First-principles data

The reaction O-Fe(iPr-amd)* + H2O → O-Fe(OH)* + HiPr-amd (co-reactant's ligand exchange; following O-H* + Fe(iPr-amd)2 → O-Fe(iPr-amd)* + HiPr-amd; the grafted Fe is bonded to one O and one OH of the surface; iPr-amd = N,N'-diisopropylacetamidinato) on α-cristobalite SiO2(101) with 4.9 single silanols per nm² (1.63 nm² cell) was studied in ωB97M-V//r2SCAN+rVV10 (remark: not checked against measurements), where its adsorption energy before reaction (negative if bound) equals -0.69 eV, its reaction energy with both reactants and products at infinite separation equals 0.81 eV, its reaction energy ΔE, separated reactants → separated products, at the most favorable site found equals 0.41 eV, its energy of reaction from isolated reactants to adsorbed products, before any product desorbs equals -0.96 eV and its energy of desorption of the gaseous product equals 1.77 eV.